At the HSE06 + transition-state theory with a kT/h prefactor level, a Si dangling bond (backed by three Si, a centre of the Pb family) near the interface of interface between SiO2 and Si(110) (0.9 Å into the Si from interface 1, total charge 0, reaction: Si• + H2 → Si-H + H) (remark: one path at one site in one model; the released atom ends up bonded, not free; this method missed its lab check) shows a log₁₀ of the forward reaction rate (s⁻¹) including zero-point energy at 125 °C of 2.2, a log₁₀ of the forward reaction rate (s⁻¹) including zero-point energy at 400 °C of 6.8, a log10 of the ZPE-corrected reverse rate constant in s⁻¹ at 125 °C of 3.8 and a log10 of the ZPE-corrected reverse rate constant in s⁻¹ at 400 °C of 7.8.